{"formula": "BaCo2Sn2O7", "sg": "C2/m, no. 12", "xc": "r2SCAN meta-GGA", "mean atomic spin moment of cobalt including its induced spin density [μ_B]": 2.91}
{"formula": "Sr2Mg3", "sg": "Cmce, no. 64", "xc": "r2SCAN meta-GGA", "width of the hyperbolic region [eV]": 0.00, "mean interband ε″ (800–2500 nm)": 35}
{"formula": "RbAuF6", "sg": "R-3m, no. 166", "xc": "r2SCAN meta-GGA", "VB1–VB2 splitting [eV]": 0.05}
{"formula": "Rb2Na2ZrTe4", "sg": "C222", "xc": "r2SCAN+rVV10", "EFG Vzz (Rb) [×10²¹ V/m²]": 2.29, "rubidium electric field gradient (EFG) asymmetry parameter": 0.71, "modulus of the rubidium nuclear quadrupole coupling e²Qq/h [MHz]": 7.38, "maximum rubidium nuclear quadrupole resonance (NQR) frequency [MHz]": 3.98, "EFG Vzz (Zr) [×10²¹ V/m²]": -2.19, "zirconium electric field gradient (EFG) asymmetry parameter": 0.17}
{"formula": "C6H11BrO2", "sg": "P21/c, no. 14", "xc": "r2SCAN+rVV10", "2p orbital population per C atom (occupied states)": 2.9, "C 2p-band center vs. VBM (occupied states) [eV]": -3.89, "1s orbital population per H atom (occupied states)": 0.7, "H 1s-band center vs. VBM (occupied states) [eV]": -4.30, "2p orbital population per O atom (occupied states)": 4.7, "O 2p-band center vs. VBM (occupied states) [eV]": -3.40}
{"formula": "C8H7N5O2", "sg": "P-1, no. 2", "xc": "HSE06 hybrid DFT", "theoretical Eg^dir [eV]": 3.38, "theoretical band-gap energy (incl. SOC) [eV]": 3.34}
{"formula": "Gd3MgAlS7", "sg": "P63, no. 173", "xc": "r2SCAN meta-GGA", "second-order elastic constant C11 [GPa]": 112, "second-order elastic constant C12 [GPa]": 31.9, "second-order elastic constant C13 [GPa]": 42.9, "second-order elastic constant C33 [GPa]": 99.2, "second-order elastic constant C44 [GPa]": 42.3}
{"formula": "Y5Ru4Pd", "sg": "P4/mmm, no. 123", "xc": "r2SCAN meta-GGA", "volume [Å^3/atom]": 19.9}
{"formula": "ordered SrGa1.5Al0.5", "sg": "Fmmm, no. 69", "xc": "r2SCAN meta-GGA", "DOS(EF) [per eV per atom]": 0.42}
{"formula": "Na2CrMoO4", "sg": "P2/m, no. 10", "xc": "r2SCAN+U", "electron effective mass m* [m_0]": 1.70}
{"formula": "La2Pt4GeAs3", "sg": "P-4m2, no. 115", "xc": "r2SCAN meta-GGA", "volume-normalized absorption cross section of a small nanosphere in water (400–700 nm) [μm²/μm³]": 16, "volume-normalized absorption cross section of a small nanosphere in water (700–1350 nm) [μm²/μm³]": 7.8}
{"formula": "Gd2CoGa8", "sg": "P4/mmm, no. 123", "xc": "r2SCAN meta-GGA", "ΔEf [eV atom⁻¹]": -0.47}
{"formula": "RbKFe2Cl8", "sg": "C2/m, no. 12", "xc": "r2SCAN+U+rVV10", "volume [Å^3/atom]": 30.8}
{"formula": "SrCa2GeN", "sg": "P4/mmm", "xc": "r2SCAN meta-GGA", "logarithmic volume derivative of the magnetic moment": 1.56, "K [GPa]": 54.8}
{"formula": "Zr8Pd3Zn", "sg": "P4/mmm, no. 123", "xc": "r2SCAN meta-GGA", "Zr-4d N(EF) per eV per Zr atom": 0.63, "Pd-4d N(EF) per eV per Pd atom": 0.22, "Zn-3d N(EF) per eV per Zn atom": 0.011}
{"formula": "Sr2CaTi3O9", "sg": "Pm, no. 6", "xc": "r2SCAN meta-GGA", "m*h (∥ [101]) [m_0]": 1.5, "b-axis hole mass mh,b [m_0]": 3.3, "m*h (∥ [10−1]) [m_0]": 9.4}
{"formula": "Ba2Pt6ZnAs", "sg": "C2/m, no. 12", "xc": "r2SCAN meta-GGA", "theoretical band-gap energy (incl. SOC) [eV]": 0.00}
{"formula": "Cs2ScPu3O12", "sg": "R-3m, no. 166", "xc": "r2SCAN meta-GGA", "volume [Å^3/atom]": 17.9}
{"formula": "CaAg4", "sg": "I4/m", "xc": "r2SCAN meta-GGA", "ΔEf [eV atom⁻¹]": -0.15}
{"formula": "BaInSn3", "sg": "Cmcm, no. 63", "xc": "r2SCAN meta-GGA", "⟨q_Bader⟩(Ba) [e]": 1.32, "⟨q_Bader⟩(In) [e]": -0.07, "⟨q_Bader⟩(Sn) [e]": -0.42}
{"formula": "NiMnTi2O6", "sg": "R3, no. 146", "xc": "r2SCAN+U", "modulus of rigidity [GPa]": 81.0, "E-modulus [GPa]": 212, "lateral contraction ratio ν": 0.31, "mass per unit volume [g/cm³]": 4.83, "K [GPa]": 185, "universal elastic anisotropy (AU)": 0.19}
{"formula": "Rb4U3PuSe8", "sg": "R-3m, no. 166", "xc": "r2SCAN+rVV10", "Drude plasma frequency [eV]": 0.42, "RMS Fermi velocity [×10⁵ m/s]": 1.26, "ρ·λ [×10⁻¹⁶ Ω m²]": 424, "minimum plasma frequency [eV]": 0.05, "maximum plasma frequency [eV]": 0.52, "electrical resistivity times electron mean free path (ρ·λ) for transport along the best axis [×10⁻¹⁶ Ω m²]": 284}
{"formula": "Mg4PtAg", "sg": "C2/m, no. 12", "xc": "r2SCAN meta-GGA", "⟨q_Bader⟩(Mg) [e]": 1.46, "⟨q_Bader⟩(Pt) [e]": -3.50, "⟨q_Bader⟩(Ag) [e]": -2.33}
{"formula": "AuSe2O5", "sg": "C2/c", "xc": "r2SCAN+rVV10", "second-order elastic constant C46 [GPa]": -1.4}
{"formula": "LiMgGa4", "sg": "P-6m2, no. 187", "xc": "r2SCAN meta-GGA", "imaginary part of the interband dielectric function at 3 eV": 29, "imaginary part of the interband dielectric function at 5 eV": 4.4}
{"formula": "ZnSnO2", "sg": "C2/m", "xc": "r2SCAN meta-GGA", "electron density-of-states effective mass [m_0]": 0.90, "effective density of states for electrons at T = 300 K [cm^-3]": 2.1e+19, "spacing of the two lowest CBs [eV]": 0.50, "hole effective mass mh* [m_0]": 3.0, "hole DOS effective mass [m_0]": 7.7, "valence band effective density of states Nv at 300 K [cm^-3]": 5.3e+20}
{"formula": "AlCrAsO6", "sg": "P-31c", "xc": "r2SCAN+U", "DOS(EF) [per eV per atom]": 0.22}
{"formula": "Tm2NpN4", "sg": "Pbam, no. 55", "xc": "r2SCAN meta-GGA", "Np-site m_spin magnitude (incl. SOC, excl. 4f moments) [μ_B]": 0.96}
{"formula": "ErIr3B2", "sg": "P6/mmm", "xc": "r2SCAN meta-GGA", "R(450 nm) [%]": 46, "R(550 nm) [%]": 57, "R(633 nm) [%]": 54, "R(650 nm) [%]": 52}
{"formula": "Sr2CuIn3", "sg": "Cm, no. 8", "xc": "r2SCAN meta-GGA", "ħω_p (intraband, unscreened) [eV]": 3.46, "smallest eigenvalue of the unscreened plasma frequency tensor [eV]": 2.79, "lowest volume plasmon energy Ep [eV]": 10.92, "−Re(ε)/Im(ε) at a wavelength of 633 nm": 0.10, "solar absorptance αs (opaque) [%]": 42, "daylight transmittance of a 10 nm film [%]": 24}
{"formula": "SrTiRhP2", "sg": "I-4m2, no. 119", "xc": "r2SCAN meta-GGA", "ħω_p (intraband, unscreened) [eV]": 2.91, "smallest eigenvalue of the unscreened plasma frequency tensor [eV]": 1.53, "lowest volume plasmon energy Ep [eV]": 16.38, "solar absorptance αs (opaque) [%]": 57, "daylight transmittance of a 10 nm film [%]": 34, "width of the hyperbolic region [eV]": 0.00}
{"formula": "BaLa2S4", "sg": "Pnma, no. 62", "xc": "r2SCAN+rVV10", "La–S nearest-neighbor distance [angstrom]": 2.80, "Ba–S nearest-neighbor distance [angstrom]": 3.20}